First-principles data

AFQMC on cohesion (with the RPA's size correction) run on Rb2CdF4 (I4/mmm, #139) finished: atomisation energy per atom calculated with AFQMC = 3.61 eV per atom, fraction of the cohesive energy due to electron correlation = 30 %
AFQMC on cohesion (with the RPA's size correction) run on BaPbTeO6 (P312, #149) finished: atomisation energy per atom calculated with AFQMC = 4.37 eV per atom, fraction of the cohesive energy due to electron correlation = 54 %